Sn4AgFe in #140 was studied in r²SCAN, where its Fe 3d partial density of states at the Fermi level per eV per Fe atom equals 0.56, its Ag 4d partial density of states at the Fermi level per eV per Ag atom equals 0.050, its Sn 5s partial density of states at the Fermi level per eV per Sn atom equals 0.051 and its Sn 5p partial density of states at the Fermi level per eV per Sn atom equals 0.21.
Within r²SCAN, Zn8Ag3Y3 in #71 is found to have an Y 4d partial density of states at the Fermi level per eV per Y atom of 1.22, an Ag 4d partial density of states at the Fermi level per eV per Ag atom of 0.047 and a Zn 3d partial density of states at the Fermi level per eV per Zn atom of 0.009.
Within r²SCAN+rVV10, In6SnBi2 in C2/m is found to have an In 5s partial density of states at the Fermi level per eV per In atom of 0.10, an In 5p partial density of states at the Fermi level per eV per In atom of 0.30, a Sn 5s partial density of states at the Fermi level per eV per Sn atom of 0.050, a Sn 5p partial density of states at the Fermi level per eV per Sn atom of 0.55, a Bi 6s partial density of states at the Fermi level per eV per Bi atom of 0.045 and a Bi 6p partial density of states at the Fermi level per eV per Bi atom of 0.40.
Within r²SCAN, Fe3Dy2Si5 in #128 is found to have a Dy 5d partial density of states at the Fermi level per eV per Dy atom of 0.23, a Fe 3d partial density of states at the Fermi level per eV per Fe atom of 0.55 and a Si 3p partial density of states at the Fermi level per eV per Si atom of 0.098.
Ba2Ag3Zn2 in C2/m was studied in r²SCAN, where its Ba 5d partial density of states at the Fermi level per eV per Ba atom equals 1.23, its Ag 4d partial density of states at the Fermi level per eV per Ag atom equals 0.044 and its Zn 3d partial density of states at the Fermi level per eV per Zn atom equals 0.004.
ZnAu9Mg2 in #123 was studied in r²SCAN, where its Au 5d partial density of states at the Fermi level per eV per Au atom equals 0.095 and its Zn 3d partial density of states at the Fermi level per eV per Zn atom equals 0.003.
Within r²SCAN, Au8Ga2Ge in C2/m is found to have an Au 5d partial density of states at the Fermi level per eV per Au atom of 0.079, a Ga 4s partial density of states at the Fermi level per eV per Ga atom of 0.11, a Ga 4p partial density of states at the Fermi level per eV per Ga atom of 0.31, a Ge 4s partial density of states at the Fermi level per eV per Ge atom of 0.13 and a Ge 4p partial density of states at the Fermi level per eV per Ge atom of 0.29.
Within r²SCAN, PtZr5Sb3 in #193 is found to have a Zr 4d partial density of states at the Fermi level per eV per Zr atom of 0.79, a Pt 5d partial density of states at the Fermi level per eV per Pt atom of 0.16, a Sb 5s partial density of states at the Fermi level per eV per Sb atom of 0.012 and a Sb 5p partial density of states at the Fermi level per eV per Sb atom of 0.090.
Within r²SCAN, Ni6Si2B in #189 is found to have a Ni 3d partial density of states at the Fermi level per eV per Ni atom of 0.44, a Si 3p partial density of states at the Fermi level per eV per Si atom of 0.24 and a B 2p partial density of states at the Fermi level per eV per B atom of 0.19.
Within r²SCAN+U+rVV10, FeC2O6 in #147 is found to have a Fe 3d partial density of states at the Fermi level per eV per Fe atom of 0.11, a C 2p partial density of states at the Fermi level per eV per C atom of 0.002 and an O 2p partial density of states at the Fermi level per eV per O atom of 0.26.
NiEuH3 in #221 was studied in r²SCAN, where its Eu 5d partial density of states at the Fermi level per eV per Eu atom equals 0.21, its Eu 4f partial density of states at the Fermi level per eV per Eu atom equals 1.44, its Ni 3d partial density of states at the Fermi level per eV per Ni atom equals 0.37 and its H 1s partial density of states at the Fermi level per eV per H atom equals 0.033.
Within r²SCAN, FeEr3Si3 in #12 is found to have an Er 5d partial density of states at the Fermi level per eV per Er atom of 0.61, a Fe 3d partial density of states at the Fermi level per eV per Fe atom of 0.72 and a Si 3p partial density of states at the Fermi level per eV per Si atom of 0.16.
Mn5GeB2 in I4/mcm was studied in r²SCAN, where its Mn 3d partial density of states at the Fermi level per eV per Mn atom equals 0.76, its Ge 4s partial density of states at the Fermi level per eV per Ge atom equals 0.019, its Ge 4p partial density of states at the Fermi level per eV per Ge atom equals 0.23 and its B 2p partial density of states at the Fermi level per eV per B atom equals 0.11.
Rh5Mg2B4 in #69 was studied in r²SCAN, where its Rh 4d partial density of states at the Fermi level per eV per Rh atom equals 0.40 and its B 2p partial density of states at the Fermi level per eV per B atom equals 0.39.
Within r²SCAN, Al3CuSc2YGe2 in #38 is found to have an Y 4d partial density of states at the Fermi level per eV per Y atom of 0.58, a Sc 3d partial density of states at the Fermi level per eV per Sc atom of 0.74, a Cu 3d partial density of states at the Fermi level per eV per Cu atom of 0.14, an Al 3p partial density of states at the Fermi level per eV per Al atom of 0.21, a Ge 4s partial density of states at the Fermi level per eV per Ge atom of 0.021 and a Ge 4p partial density of states at the Fermi level per eV per Ge atom of 0.23.
Sr2InTeSe5 in Cmc21 was studied in r²SCAN+rVV10, where its Sr 4d partial density of states at the Fermi level per eV per Sr atom equals 0.014, its In 5s partial density of states at the Fermi level per eV per In atom equals 0.003, its In 5p partial density of states at the Fermi level per eV per In atom equals 0.006, its Te 5s partial density of states at the Fermi level per eV per Te atom equals 0.007, its Te 5p partial density of states at the Fermi level per eV per Te atom equals 0.22 and its Se 4p partial density of states at the Fermi level per eV per Se atom equals 0.039.